r2SCAN meta-GGA gives the (310) surface of perovskite KMgF3 (space group Pm-3m) a surface energy per unit area of 0.8 J/m^2.
r2SCAN meta-GGA predicts that Zr6CoAl2 (space group P-62m) has a first-step H2 uptake by mass of 0.36 %.